Computed values

Formula	Space group	System	Functional	Remark	Result
monoclinic potassium chromium sulfide KCr20S32	Cm	-	DFT (r2SCAN)	the magnetic order is undecided	net magnetic moment μ 0.8 μB per atom
orthorhombic tungsten molybdenum telluride W2MoTe6	Cmcm	-	optB86b-vdW	-	net magnetic moment μ 0.0 μB per atom
K2ZrO2(O2)	Cmcm	-	DFT (r2SCAN)	-	net magnetic moment μ 0.0 μB per atom
Dy2Ru2Sn	C2/c	-	DFT (r2SCAN)	4f moments left out	net magnetic moment μ 0.0 μB per atom
Zn2PI	Pna21	(011) surface	r²SCAN+rVV10	-	surface formation energy 0.5 J m⁻²
orthorhombic B4SbAs3	Pmn21	-	hybrid DFT (HSE06)	-	volume 15 A^3/atom
monoclinic TiPd4Zn3 intermetallic	P21/m	(100) face	DFT (r2SCAN)	-	work function Φ 4.7 eV
orthorhombic lanthanum aluminum oxide La3AlO6	Pnma	-	hybrid DFT (HSE06)	-	computed band gap 5.5 eV
half-Heusler MgNiBi	F-43m	-	DFT (r2SCAN)	-	volume 20 A^3/atom
tetragonal YNiIn2 intermetallic	I4mm	-	DFT (PBEsol)	-	crystal density 7.90 g/cc; density of states at the Fermi energy 0.40 per eV per atom
orthorhombic magnesium nickel hydride MgNi2H3	Cmce	-	DFT (r2SCAN)	-	formation energy -0.2 eV atom⁻¹
triclinic Gd12Al17Si3O45N3	P1	-	DFT (r2SCAN)	-	formation energy -3.4 eV atom⁻¹